Simulation summary

crystal & space group & functional & specific surface energy [J/m^2] \\
\hline
Sc$_{2}$GeN(10$\bar{1}$1) surface & P6$_{3}$/mmc, hexagonal & r2SCAN meta-GGA & 1.50 \\